| crystal | space group | case | functional | remark | result |
|---|---|---|---|---|---|
| gallium selenide (GaSe) | - | 2D form, biaxially strained in plane by +1.2% | DFT (PBEsol) | - | energy relative to the unstrained cell 1.970 meV/atom; mean in-plane stress, positive in tension 1.070 N/m |
| MoS3Se3W2 | - | 2D form, uniaxial ΔL/L_0 = -1.2% along the in-plane direction orthogonal to a shortest lattice vector | PET-MAD-S 1.6 (machine-learned potential) | - | energy relative to the unstrained cell 1.679 meV/atom; uniaxial stress, positive in tension -1.471 N/m |
| CoCuNi2 | P2/m | (010) in-plane biaxial strain of -3.6%, no out-of-plane cell relaxation | EAM (force field) | - | energy relative to the unstrained cell 40.81 meV/atom; mean in-plane stress, positive in tension -17.73 GPa |
| ordered Sc0.8Al0.2N | C2/m | (010) in-plane biaxial strain of +2%, no out-of-plane cell relaxation | PET-OMat-S (machine-learned potential) | - | energy relative to the unstrained cell 12.88 meV/atom; mean in-plane stress, positive in tension 9.021 GPa |
| ordered Sn0.5Ge0.25Si0.25 | P-4m2 | uniaxially strained by +1% along [110] | GFN1-xTB (tight binding) | - | energy relative to the unstrained cell 0.366 meV/atom; uniaxial stress, positive in tension 0.441 GPa |
| Ag3I2Na3O2 | P-4m2 | +1% equibiaxial strain in (001) | MACE-MPA-0 (machine-learned potential) | - | energy relative to the unstrained cell 0.792 meV/atom; mean in-plane stress, positive in tension 0.606 GPa |
| Co3FeMnNi3 | P4mm | uniaxial [001] strain of +4.5%, laterally clamped | MEAM (force field) | - | energy relative to the unstrained cell 17.92 meV/atom; uniaxial stress, positive in tension 10.93 GPa |
| ordered GaP0.625As0.375 | Pm | +0.5% equibiaxial strain in (100) | GFN1-xTB (tight binding) | - | energy relative to the unstrained cell 0.472 meV/atom; mean in-plane stress, positive in tension 0.651 GPa |
| SnGe | Pmm2 | -3% uniaxial strain along [010], other dimensions held | DFT (PBE) | - | energy relative to the unstrained cell 8.024 meV/atom; uniaxial stress, positive in tension -2.812 GPa |
| GaLiO8W2 | P2/c | [001], [010] shear strain component = +3% | DFT (PBEsol) | - | energy relative to the unstrained cell 2.385 meV/atom; shear stress 2.359 GPa |
| berlinite (aluminum phosphate) | - | uniaxially strained by +1.5% along [11-20] | DFT (PBEsol) | - | energy relative to the unstrained cell 0.284 meV/atom; uniaxial stress, positive in tension 0.801 GPa |
| S2WZr | Pmm2 | uniaxial [010] strain of -3%, laterally clamped | rev-vdW-DF2 | doubtful | energy relative to the unstrained cell 15.84 meV/atom |
| ordered MoS1.5Se0.5 | Imm2 | +1.5% equibiaxial strain in (001) | PBE+D3(BJ) | - | energy relative to the unstrained cell 3.039 meV/atom; mean in-plane stress, positive in tension 1.956 GPa |
| ordered Hg0.25Zn0.75S0.75Te0.25 | Cm | uniaxially strained by +1.5% along [001] | DFT (r2SCAN) | - | energy relative to the unstrained cell 0.929 meV/atom; uniaxial stress, positive in tension 0.860 GPa |
| ordered Hf0.5Zr0.5O2 | Pc | uniaxially strained by -1.6% along [001] | DFT (PBEsol) | - | energy relative to the unstrained cell 2.986 meV/atom; uniaxial stress, positive in tension -5.196 GPa |
| MgO5Sn2 | Cmcm | uniaxially strained by +2% along [010] | MACE-MPA-0+D3(BJ) (machine-learned potential) | - | energy relative to the unstrained cell 3.048 meV/atom; uniaxial stress, positive in tension 3.724 GPa |